DFT results

Q: What does r2SCAN meta-GGA give for Ge_Ta in a-TaB₂ (averaged over sites) (remark: not checked against measurements; a learned potential made the glass; some hops end in hardly any well; only 2 sites gave a value; sites were chosen for an easy hop of the host's atom)?
A: The Ea(vacancy hop) − Ea(Ta self-hop), from barrier difference minus vacancy binding is -2.05 eV.

Q: What does PBEsol on r²SCAN geometries give for Au_Ta in a-TaB₂ (averaged over sites) (remark: not checked against measurements; a learned potential made the glass; some hops end in hardly any well; some hops differ from the host atom's; only 2 sites gave a value; sites were chosen for an easy hop of the host's atom)?
A: The Ea(vacancy hop) − Ea(Ta self-hop), from barrier difference minus vacancy binding is -2.40 eV.